## F-43m AlP(110) on I-42d CuGaSe2(110)
HSE06 results
remark: this method missed its lab check
conduction-band offset (AlP minus CuGaSe2): 0.20 eV

## AlSb(110) (F-43m) deposited on GaSb(110) (F-43m)
r2SCAN+rVV10 with dielectric-dependent hybrid r2SCAN band edges results
remark: this method missed its lab check
conduction-band offset (AlSb minus GaSb): 0.60 eV
measured: the interface of GaSb with AlSb: conduction band offset 0.5 eV (AlSb's edge is the higher, superlattice)

## BeSe(110) (F-43m) deposited on CuAlS2(110) (I-42d)
r2SCAN+rVV10 with HSE06 band edges results
remark: this method missed its lab check
conduction-band offset (BeSe minus CuAlS2): 0.07 eV

## CuInS2(110) (I-42d) deposited on AlP(110) (F-43m)
r2SCAN+rVV10 results
remark: this method missed its lab check
conduction-band offset (CuInS2 minus AlP): -0.83 eV

## F-43m CdS(100) on F-43m InAs(100), fit 4
HSE06 results
remark: this method missed its lab check
conduction-band offset (CdS minus InAs): 0.77 eV